Calculated properties

HSE06 with spin–orbit coupling predicts that holes in YCu2ScO2Se2 [P4mm] has a Seebeck coefficient at 300 K (doping 1e+18 per cm³) of 551 μV/K, a Seebeck coefficient at 300 K (doping 1e+19 per cm³) of 361 μV/K, a Seebeck coefficient at 300 K (doping 1e+20 per cm³) of 208 μV/K and a Seebeck coefficient at 300 K (doping 1e+21 per cm³) of 92 μV/K. r²SCAN gives LiBeBO3 [P-1] (at 300 K) a lattice thermal conductivity (a) of 26 W/(m K), a lattice thermal conductivity (b) of 26 W/(m K) and a lattice thermal conductivity (c) of 12 W/(m K). r2SCAN+rVV10 predicts that rhombohedral antimony tritelluride has a rms displacement along one axis at 0 K (Sb) of 0.044 Å and a rms displacement along one axis at 0 K (Te) of 0.041 Å. HSE06 with spin–orbit coupling gives conduction electrons in Lu2ZrO5 [Cmcm, No. 63] a highest power factor over relaxation time (with a coefficient of at least 100 microvolt per K, 300 K) of 2.9 ×10¹⁰ W/(m K² s), a highest power factor over relaxation time (with a coefficient of at least 100 microvolt per K, 600 K) of 8.1 ×10¹⁰ W/(m K² s) and a highest power factor over relaxation time (with a coefficient of at least 100 microvolt per K, 900 K) of 20 ×10¹⁰ W/(m K² s). HSE06 with spin–orbit coupling predicts that hole transport in hexalithium uranate [R-3m, No. 166] has a Seebeck coefficient at 300 K (doping 1e+18 per cm³) of 612 μV/K, a Seebeck coefficient at 300 K (doping 1e+19 per cm³) of 415 μV/K, a Seebeck coefficient at 300 K (doping 1e+20 per cm³) of 226 μV/K and a Seebeck coefficient at 300 K (doping 1e+21 per cm³) of 98 μV/K. r2SCAN with spin–orbit coupling predicts that ordered Cd0.5Zn0.5Te0.5Se0.5 [R3m, No. 160] has a undoped conductivity over relaxation time (a, 600 K) of 0.00018 ×10¹⁸ per Ω m s, a undoped conductivity over relaxation time (a, 900 K) of 0.0083 ×10¹⁸ per Ω m s, a undoped conductivity over relaxation time (c, 600 K) of 0.00016 ×10¹⁸ per Ω m s and a undoped conductivity over relaxation time (c, 900 K) of 0.0079 ×10¹⁸ per Ω m s. r²SCAN gives T2-MgAl2C2 a mean phonon frequency (Mg) of 243 cm-1, a mean phonon frequency (Al) of 394 cm-1 and a mean phonon frequency (C) of 568 cm-1. r²SCAN predicts that ZrMnSi [Pnma, No. 62] has a mean phonon frequency of 234 cm-1, a Debye temperature of the mean phonon frequency of 449 K, a widest phonon gap of 58 cm-1, a zero point energy of 43.6 meV/atom and an isochoric specific heat at 298 K of 0.382 J/(g K). r²SCAN gives ZnCo2Te4 [Fd-3m, No. 227] (600 K) a cubic forces at classical thermal displacements percent of harmonic of 23, a four phonon percent of heat carrying phonons scattering of 8 and a tunnelling percent of conductivity of 4. r²SCAN predicts that ordered Al2CSe0.5S0.5 [I-4, No. 82] has a static dielectric constant of 10.3. r2SCAN+rVV10 predicts that FrK4H5 [C2/m, No. 12] has a vibrational free energy (50 K) of 61 meV/atom, a vibrational free energy (100 K) of 57 meV/atom, a vibrational free energy (200 K) of 39 meV/atom, a vibrational free energy (298 K) of 14 meV/atom, a vibrational free energy (600 K) of -100 meV/atom and a vibrational free energy (1000 K) of -306 meV/atom. r2SCAN+rVV10 predicts that ordered W0.25Mo0.75Se2 [P-6m2, No. 187] has a thermal expansion at 300 K (a) of 6.9 ppm/K, a thermal expansion at 300 K (b) of 6.9 ppm/K and a thermal expansion at 300 K (c) of 10.0 ppm/K.